Simulation summary

According to RPBE//r2SCAN+rVV10, the removal of one surface atom as Ru(g) on initially clean Ru(0001) after adsorption of 7.9 S atoms per nm² (surface area of 0.76 nm² per cell) (remark: not checked against measurements; an upper bound) has a lowest-energy removal cost among the sites examined, any ligands taken off the surface of 7.08 eV.
According to HSE06 on r2SCAN geometries, a Ga atom (bonded to 4 O; 3.46 Å from the defect) at interstitial H (charge +1; as a hydroxyl; nearest metals In at 2.4 Å, Ga at 2.7 Å, In at 2.7 Å, In at 2.8 Å and In at 2.9 Å) in amorphous indium-gallium oxide (3:1 In:Ga) (remark: such values missed their lab check; a learned potential made the glass) has a ⁷¹Ga quadrupolar coupling constant C_Q of 15.4 MHz.